Simulation summary

Pb substituting for In (site 1 of 5) in In5AlN6 in P3m1 (1 in 15) was studied in rSCAN, where its calculated electronic gap between occupied and empty levels equals 0.000 eV.
Within PBEsol, Sr2InAl7 in C2 is found to have a calculated electronic gap between occupied and empty levels of 0.000 eV.